Calculated properties

| Crystal | Space group | Case | Functional | Remark | Number of unpaired non-4f electrons (q = +1) | Number of unpaired non-4f electrons (q = 0) | Number of unpaired non-4f electrons (q = -1) |
|---|---|---|---|---|---|---|---|
| tetragonal BaTiO₃ | P4mm | erbium-on-titanium substitution | DFT-r2SCAN | the perfect host is probably unstable at 0 K | 0.0 | 1 | 0.0 |